Simulation summary

TlF₃ (No. 62); r2SCAN meta-GGA; electrons per atom (filled shells, Tl 6s) 0.6; band centre from the valence band top (filled shells, Tl 6s) -4.43 eV; electrons per atom (filled shells, Tl 6p) 0.5; band centre from the valence band top (filled shells, Tl 6p) -2.34 eV; electrons per atom (filled shells, F 2p) 5.6; band centre from the valence band top (filled shells, F 2p) -1.28 eV
LiTlZnBr₄ (No. 11); r²SCAN+rVV10; electrons per atom (filled shells, Tl 6s) 2.0; band centre from the valence band top (filled shells, Tl 6s) -3.39 eV; electrons per atom (filled shells, Tl 6p) 0.8; electrons per atom (filled shells, Zn 3d) 10; band centre from the valence band top (filled shells, Zn 3d) -5.62 eV; electrons per atom (filled shells, Br 4p) 5.6
LaY3 (R-3m); r2SCAN meta-GGA; electrons per atom (filled shells, La 5d) 2.5; band centre from the Fermi level (filled shells, La 5d) -1.07 eV; electrons per atom (filled shells, La 4f) 0.1; band centre from the Fermi level (filled shells, La 4f) -0.59 eV; electrons per atom (filled shells, Y 4d) 1.9; band centre from the Fermi level (filled shells, Y 4d) -0.93 eV
C₁₂H₁₂BN₈Tl (No. 2); r²SCAN+rVV10; electrons per atom (filled shells, Tl 6s) 1.9; band centre from the valence band top (filled shells, Tl 6s) -2.60 eV; electrons per atom (filled shells, Tl 6p) 0.7; band centre from the valence band top (filled shells, Tl 6p) -1.79 eV; electrons per atom (filled shells, B 2p) 1.5; band centre from the valence band top (filled shells, B 2p) -6.75 eV
KAuCl2 (R-3m); r²SCAN+rVV10; electrons per atom (filled shells, K 3p) 6.0; band centre from the valence band top (filled shells, K 3p) -11.83 eV; electrons per atom (filled shells, Au 5d) 9.6; band centre from the valence band top (filled shells, Au 5d) -1.23 eV; electrons per atom (filled shells, Cl 3p) 5.6; band centre from the valence band top (filled shells, Cl 3p) -2.19 eV
C₁₁H₁₆ClNO₃ (No. 2); r²SCAN+rVV10; electrons per atom (filled shells, N 2p) 3.3; band centre from the valence band top (filled shells, N 2p) -7.06 eV; electrons per atom (filled shells, Cl 3p) 5.7; band centre from the valence band top (filled shells, Cl 3p) -1.49 eV
Na₃Ba₇Rh₂ (No. 65); r2SCAN meta-GGA; electrons per atom (filled shells, Ba 5p) 6.0; band centre from the Fermi level (filled shells, Ba 5p) -14.32 eV; electrons per atom (filled shells, Rh 4d) 9.1; band centre from the Fermi level (filled shells, Rh 4d) -1.96 eV
Sc₂SbO (No. 59); r2SCAN meta-GGA; electrons per atom (filled shells, Sc 3d) 1.7; band centre from the Fermi level (filled shells, Sc 3d) -3.40 eV; electrons per atom (filled shells, Sb 5s) 1.6; band centre from the Fermi level (filled shells, Sb 5s) -10.24 eV; electrons per atom (filled shells, Sb 5p) 4.0; band centre from the Fermi level (filled shells, Sb 5p) -3.21 eV
SrRhPdSnSb (P4/nmm); r2SCAN meta-GGA; electrons per atom (filled shells, Sn 5p) 2.8; band centre from the Fermi level (filled shells, Sn 5p) -2.95 eV; electrons per atom (filled shells, Sb 5s) 1.6; band centre from the Fermi level (filled shells, Sb 5s) -9.85 eV; electrons per atom (filled shells, Sb 5p) 3.7; band centre from the Fermi level (filled shells, Sb 5p) -3.24 eV
ordered Cs₀.₂₅Rb₀.₅K₀.₂₅I (No. 10); r²SCAN+rVV10; electrons per atom (filled shells, Cs 5p) 6.0; band centre from the valence band top (filled shells, Cs 5p) -6.75 eV; electrons per atom (filled shells, Rb 4p) 6.0; band centre from the valence band top (filled shells, Rb 4p) -9.41 eV; electrons per atom (filled shells, K 3p) 6.0; band centre from the valence band top (filled shells, K 3p) -12.41 eV
Fe₅Zn₂Al (No. 139); r2SCAN meta-GGA; electrons per atom (filled shells, Fe 3d) 6.8; band centre from the Fermi level (filled shells, Fe 3d) -2.69 eV; electrons per atom (filled shells, Zn 3d) 9.9; band centre from the Fermi level (filled shells, Zn 3d) -7.65 eV; electrons per atom (filled shells, Al 3p) 2.7; band centre from the Fermi level (filled shells, Al 3p) -3.89 eV
LaCuZn (No. 51); r2SCAN meta-GGA; electrons per atom (filled shells, La 5d) 2.6; band centre from the Fermi level (filled shells, La 5d) -2.06 eV; electrons per atom (filled shells, La 4f) 0.2; band centre from the Fermi level (filled shells, La 4f) -1.47 eV; electrons per atom (filled shells, Cu 3d) 9.7; band centre from the Fermi level (filled shells, Cu 3d) -3.21 eV
ScHfNb2C4 (R3m); r2SCAN meta-GGA; electrons per atom (filled shells, Sc 3d) 1.8; electrons per atom (filled shells, Hf 5d) 2.8; electrons per atom (filled shells, Nb 4d) 3.8; electrons per atom (filled shells, C 2p) 3.3; band centre from the Fermi level (filled shells, C 2p) -3.28 eV
Sc₆Si₂SbSe₃ (No. 12); r2SCAN meta-GGA; electrons per atom (filled shells, Sc 3d) 1.8; band centre from the Fermi level (filled shells, Sc 3d) -2.68 eV; electrons per atom (filled shells, Si 3p) 3.4; band centre from the Fermi level (filled shells, Si 3p) -1.96 eV; electrons per atom (filled shells, Sb 5s) 1.6; band centre from the Fermi level (filled shells, Sb 5s) -9.91 eV
CdCoP4O12 (C2/c); r²SCAN+U; electrons per atom (filled shells, Cd 4d) 10; band centre from the valence band top (filled shells, Cd 4d) -6.36 eV; electrons per atom (filled shells, Co 3d) 7.2; band centre from the valence band top (filled shells, Co 3d) -2.14 eV; electrons per atom (filled shells, P 3p) 1.1; band centre from the valence band top (filled shells, P 3p) -6.45 eV
Ta3PdCu (I4mm); r2SCAN meta-GGA; electrons per atom (filled shells, Ta 5d) 4.0; band centre from the Fermi level (filled shells, Ta 5d) -2.19 eV; electrons per atom (filled shells, Pd 4d) 9.2; band centre from the Fermi level (filled shells, Pd 4d) -3.75 eV; electrons per atom (filled shells, Cu 3d) 9.6; band centre from the Fermi level (filled shells, Cu 3d) -3.28 eV